Calculated properties

TiCoNiAl (110) (P4mm), 8.4 Å film by MACE-MPA-0 (machine-learned potential) => surface energy 1.8 J m-2
NaCl-type ScSb (001), 14.7 Å film by GGA-PBE => surface energy 0.5 J m-2
CoMnP2 (Pmn21), (010) surface, 5.1 Å film by PET-OMat-S (machine-learned potential) => surface energy 2.2 J m-2
HfNbAlC (P-3m1), (11-20) surface, 8.0 Å film by PET-MAD-S 1.6 (machine-learned potential) => surface energy 2.5 J m-2